Computed values

| Crystal | Symmetry | Case | Functional | Remark | Result |
|---|---|---|---|---|---|
| 5-cation-layer CeO2(111) slab (fluorite, Fm-3m) in vacuum | - | in-plane lattice relaxed, with areas as cut, bare | r2SCAN+rVV10 | not checked against measurements | E_surf (mean of both faces) 0.99 J m⁻²; energy above bulk fluorite (Fm-3m) 316.8 meV per cation; magnitude of the vacuum-level step across the film 0.01 eV |
| (0001)-oriented hexagonal silicon carbide surface | P63mc, No. 186 | wurtzite structure, 20.2 Å slab, relaxed in the 1×1 cell, cut between atomic planes 1.90 Å apart, with Si outermost on one side and C on the other, on the side cut with Si outermost, for the outermost Si atom | DFT (r2SCAN) | may depend on the slab's thickness | outward displacement from the ideal bulk position 0.00 Å; magnitude of the lateral shift from the unrelaxed bulk position 0.00 Å; q_Bader 2.07 e; d_min(Si-C) 1.878 Å; local magnetic moment 0.28 μB |
| SiCl4 on Ni/Si-terminated NiSi(111) at an initial Ni adatom coverage of 7.8 × 10¹⁴ cm⁻² | - | 1.16 nm² cell | rev-vdW-DF2 | - | total net Bader charge summed over the adsorbate atoms -0.02 e; Δφ on adsorption -0.64 eV; largest harmonic frequency of the adsorbed species 601 cm-1 |
| an O vacancy near the interface of SiO2 on Si(110) | - | 2.4 Å into the amorphous SiO2 from interface 1, at a site bonded to 2 Si | TASK | one site in one model; not converged with the cell's size; the same calculation in HSE06 missed its lab check | effective correlation energy U_eff at charge state +1 -2.75 eV |
| stibnite antimony(III) sulfide | Pnma, No. 62 | chromium-on-antimony substitution, on the 4c site with 5 S neighbours at a mean 2.70 Å, with the pure elements as reservoirs | r2SCAN+rVV10 with HSE06 band edges | not checked against measurements | formation energy ΔEf with the Fermi level at the center of the bandgap -1.10 eV; lowest-formation-energy charge state at midgap 0.00 e |
| (111)-oriented aluminum with 4.8 × 10¹⁴ oxygen atoms/cm² added to its bare surface | - | recoil ejection of Al from the surface, kick along the outward normal to the Al atom, which has 8 Al-Al and 2 Al-O bonds to the surface and lies 0.70 Å below the highest atom, 0.83 nm² cell at 0 K | RPBE on r2SCAN geometries | the same calculation in r2SCAN missed its lab check on differences between elements' cohesive energies | unrelaxed removal energy of neutral Al (all atoms fixed) 5.17 eV |
| tetragonal TaTiN2 | I41/amd, No. 141 | V_N-mediated Sn_N diffusion, an ordered alloy | optB86b-vdW on r2SCAN geometries | the same calculation in r2SCAN missed its lab check | activation energy of diffusion at a fixed vacancy concentration 1.52 eV |
| amorphous In-Ga-Zn oxide (In:Ga:Zn = 2:1:1) | - | In atom (bonded to 7 O; 3.72 Å from the defect) at an O vacancy holding one H (charge -1; as H on metal; the missing O was bonded to 1 In and 2 Ga; nearest metals Ga at 1.9 Å, Ga at 2.0 Å, In at 2.3 Å, In at 3.0 Å and Zn at 3.5 Å) | HSE06 on r2SCAN geometries | such values missed their lab check, which had only other elements; a learned potential made the glass; it may ionize in a larger cell; metals trap two of the electrons, and in HSE06 such forms are almost never as stable as charge +1 | C_Q(¹¹⁵In) -280 MHz |
| a single In adatom on diamond(111), with one H on each top C atom | - | - | HSE06+D3(BJ)//r2SCAN+rVV10 | the same calculation in r2SCAN+rVV10 missed its lab check on metal adatoms | energy change on adsorbing an isolated atom on the surface (negative if bound) -0.444 eV |
| monoclinic Al3YN4 | Cm, No. 8 | lead-on-aluminum substitution, an ordered alloy, on the 2a site with 4 N neighbours at a mean 1.96 Å, with the pure elements as reservoirs | r2SCAN with HSE06 band edges | not checked against measurements | formation energy ΔEf with the Fermi level at the center of the bandgap 4.66 eV; lowest-formation-energy charge state at midgap 1 e |
| amorphous Ga-Zn oxide (Ga:Zn = 2:1) | - | O atom (bonded to 2 Ga and 1 Zn; 3.02 Å from the defect) at interstitial H (charge -1; as a hydroxyl; nearest metals Zn at 2.3 Å, Ga at 2.4 Å, Ga at 2.5 Å, Zn at 2.6 Å and Ga at 3.3 Å) | DFT (r2SCAN) | not checked against measurements; a learned potential made the glass; it may ionize in a larger cell; metals trap two of the electrons; without the cell's charged background, about 0.2 eV higher per unit of positive charge; with the core hole its sign may differ | initial-state O 1s core-level binding energy shift relative to the O average in the defect-free film 0.18 eV; initial-state contribution to the O 1s binding energy shift, referenced to the same atom with no defect present -0.25 eV |
| CH3O adsorbed on Mo(110) precovered with 1.1 PhMe per nm² | - | 1.75 nm² cell | RPBE//rev-vdW-DF2 | the same calculation in rev-vdW-DF2 missed its lab check on clean surfaces | formation energy relative to CH4(g), H2O(g) and H2(g) 0.41 eV |
| wurtzite gallium(III) nitride | P63mc, No. 186 | defect pair of a calcium-on-gallium substitution and hydrogen in an interstitial position, charge +1, spin 1/2, about C1 symmetry, nucleus: Ga with 4 N at 1.93 to 1.95 Å, 4.69 Å from the atom with the most spin | PBEsol on HSE06 geometries | the isotropic part lacks core polarization | ⁶⁹Ga isotropic hyperfine coupling -15.6 MHz; b(⁶⁹Ga) (axial hf term, A∥ = a + 2b) 2.66 MHz |
| BN | F-43m | C on B's site next to S on N's site, charge +1, C3v symmetry, atom: the defect's C, with 3 N and 1 S as neighbours | DFT (r2SCAN) | - | largest wavenumber from the one-atom partial Hessian (rest of the lattice frozen) 993 cm-1; Einstein-oscillator wavenumber ν̃_E for one atom vibrating along its second-stiffest axis in an otherwise rigid lattice 986 cm-1; Einstein wavenumber along the softest principal axis (all other atoms fixed) 657 cm-1 |
| the reaction Rh(C2H4)2(acac)* → Rh(C2H4)(acac)* + C2H4* on Rh(111) precovered with 5.7 NH per nm² | - | 1.57 nm² cell, acac: acetylacetonate | r2SCAN+rVV10//rev-vdW-DF2 | the same calculation in rev-vdW-DF2 missed its lab check on clean surfaces' barriers; the barrier may be far too high, as the path may not begin at the reactant's lowest pose; any barrier to entering the layer is left out; DFT didn't follow the whole path; the slab's lower magnetic state isn't used | apparent activation energy relative to the gas-phase reactant -0.52 eV |
| cubic scandium trialuminide | Pm-3m, No. 221 | L12 structure, in shear on (001) along [100], other stresses relaxed | DFT (r2SCAN) | - | bond length d of the most stretched Al–Al pair at a shear strain of 0% 2.887 Å; bond length d of the most stretched Al–Al pair at a shear strain of 1.4% 2.908 Å; bond length d of the most stretched Al–Al pair at a shear strain of 3.5% 2.940 Å; bond length d of the most stretched Al–Al pair at a shear strain of 7% 3.000 Å; bond length d of the most stretched Al–Al pair at a shear strain of 10.5% 3.069 Å; bond length d of the most stretched Al–Al pair at a shear strain of 14% 3.149 Å |
| zinc blende gallium(III) phosphide | - | technetium-on-gallium substitution, charge -1, spin 1/2, about C3v symmetry, nucleus: P with 4 Ga at 2.35 to 2.36 Å, 5.88 Å from the atom with the most spin, mean of 3 alike | hybrid DFT (HSE06) | the isotropic part lacks core polarization | eigenvalue of A(³¹P) closest to zero 47.0 MHz; ³¹P principal hyperfine coupling constant (intermediate in magnitude) 48.4 MHz; ³¹P A-tensor principal component of greatest magnitude 53.7 MHz |
| monoclinic zirconium oxide | P21/c, No. 14 | defect pair of an aluminum-on-zirconium substitution and a nitrogen-on-oxygen substitution, charge +1, spin 1/2, on the O site with 3 Zr at a mean 2.09 Å, about C1 symmetry | DD-PBE0 on HSE06 geometries | this charge is never the stable one | total spin-up minus spin-down population of the Al atoms 0.00 electrons; total spin-up minus spin-down population of the N atoms 0.78 electrons; total spin-up minus spin-down population of the O atoms 0.21 electrons; total spin-up minus spin-down population of the Zr atoms 0.00 electrons |
| single layer of NbOI2-structured NbOFCl with Cl and F alternating on the bridging sites and the metal atoms paired across Cl | - | lowest form kept from a search in a 2×1 cell, on the polar form's lattice, space group P2/m | r2SCAN+rVV10 | not checked against measurements; only roughly relaxed, and may have returned to the polar or another known form | energy change on going from the polar form to this one -5 meV per 8-atom cell; unsigned electrostatic potential step across it 0.00 V; out-of-plane distance Δz between the two surface atomic planes 3.90 Å |
| HfZrO4 | Pc | Rh on Hf's site, polar orthorhombic phase, Hf and Zr in alternate (001) planes, charge 0, spin 1/2, about C1 symmetry, nucleus: O with 1 Hf at 2.02 Å and 2 Zr at 2.02 to 2.13 Å, 2.81 Å from the atom with the most spin | DD-PBE0 on HSE06 geometries | - | isotropic ¹⁷O HFCC -6.75 MHz; axial component of the ¹⁷O hyperfine tensor, (A∥ − A_iso)/2 -2.65 MHz; spin density integrated over the atom's Voronoi cell 0.016 electrons |
| Ca-alloyed RP Sr5Ti4O13 (2 Sr → Ca per 2 f.u.) | - | lowest arrangement found, stress-free, space group Cc, the ideal Ruddlesden-Popper cell's axes a ≤ b, single domain at 0 K and fixed strain | DFT-LDA | the same calculation in r2SCAN+rVV10 missed its lab check; the cell is polar, so this may be a frozen ferroelectric's response | dielectric constant along b between fields of ±1 MV/cm 120; change in b-axis polarization from 0 to 1 MV/cm, for the stiffer sign of the field 10.39 μC/cm²; energy-storage density W at E = 1 MV/cm (E ∥ b, stiffer polarity) 4.53 J/cm³; ΔPb from 0 to 1 MV/cm (E ∥ b, softer sense) 10.73 μC/cm²; b-axis energy storage density (ESD) at 1 MV/cm in the softer sense 4.79 J/cm³ |
| β-gallia | - | defect pair of a carbon-on-oxygen substitution and a tin-on-gallium substitution, charge 0, spin 1/2, on the Ga site with 6 O at a mean 2.00 Å and the O site with 3 Ga at a mean 1.87 Å, about Cs symmetry, nucleus: C with 2 Ga at 1.87 Å and 1 Sn at 2.01 Å, part of the defect and with the most spin | DD-PBE0 on HSE06 geometries | this charge is never the stable one | ¹³C Fermi contact term a 85.3 MHz; anisotropic ¹³C HFC A_aniso (A∥ = A_iso + 2A_aniso) 70.8 MHz; spin density integrated over the atom's Voronoi cell 0.821 electrons |
| Sr4Ti3O10:K,Ta (RP structure, 1 K_Sr and 1 Ta_Ti per 2 f.u.) | - | lowest arrangement found, stress-free, space group C2 | DFT-LDA | not checked against measurements | computed E_gap 1.83 eV |
| dissociation step *SiI2N(CH3)2 → *N(CH3)2 + *SiI2 on the (0001) facet of Ti5Si3 terminated by both Si and Ti | - | - | optB88-vdW//rev-vdW-DF2 | the same calculation in rev-vdW-DF2 missed its lab check; the program warned about an electronic state | forward barrier Ea,fwd, referenced to the adsorbed reactant 1.22 eV |